First-principles data

HSE gives missing oxygen atom in amorphous Ga-Zn oxide with an Ga-to-Zn atomic ratio of 2:1 (over 32 sampled electron-trap-capable sites, E_C − E_F = 0 eV) (remark: a learned potential made the glass; not checked against measurements) a share of sites whose stable charge is +2 of 9 %. HSE06-D3(BJ)//r2SCAN+rVV10 predicts that the reaction Al(C2H5)2* + F* + Zn(C2H5)2(g) → Al(C2H5)3* + ZnF(C2H5)(g) at a top Al atom (originally bonded to 5 F) on (11-20) facet of α-AlF3 (in-plane supercell area: 1.39 nm2) (remark: not checked against measurements; a state may be metastable) has a reaction energy of the ligand's uptake of 1.34 eV. GGA-PBEsol predicts that the band of the bend of OH bonded to two Hf (one mode per cell) at the reacting site after the step O-MoF5* + H2O → O-MoF4(OH)* + HF (earlier: MoF6 binds at O-H and loses F as HF) on hydroxylated (-111) surface of monoclinic HfO2 with 2.3 terminal OH/nm² and 2.3 bridging OH/nm² (slab model with a cell area of 1.3 nm²) (remark: not checked against measurements; other bonds also changed, which the equation doesn't show; the product may have lower forms; rough, from few k-points) has an infrared intensity (per cell, summed over both in-plane directions) of 250 km/mol. HISS gives Fe on Mg's site in MgO (Fm-3m) (net spin 5 μB at charge +1 and 4 μB at charge 0) a mass-weighted displacement ΔQ between the charge states (+1/0) of 1.14 amu^½ Å and a largest displacement of an atom between the charge states (+1/0) of 0.12 Å.